Computed values

| formula | symmetry | case | method | remark | result |
|---|---|---|---|---|---|
| Pb2MgSeTe2 | I4/mmm | - | PBEsol | - | lowest zone-center optical phonon frequency (negative if imaginary) -124.4 cm⁻¹ |
| MoPt2-type VNi2 | - | +3.6% biaxial strain parallel to (001), zero out-of-plane strain | MEAM (force field) | doubtful: it relaxed to a cell whose proportions differ from the given one's by over 8% | E_strain 41.72 meV per atom; average in-plane normal stress (+ tensile, − compressive) 14.00 GPa |